{"compound": "Nb2WCN2", "space_group": "Amm2", "system": "(010)-oriented surface, d_slab = 17.7 Å", "method": "DFT (PBE)", "work function [eV]": 3.83}